First-principles data

Within r2SCAN, Ga substituting for Ge (4-fold site) in Sr2MgRh4Ge3 (C222) (1 in 9) is found to have a substitutional energy of 0.03 eV.

Within SOGGA, an antimony-for-germanium substitution in Ni5Ge3 (P6_3/mcm) (1 out of 12) (remark: doubtful: it includes the strain energy of another functional's geometry) is found to have a substitutional energy of 1.09 eV.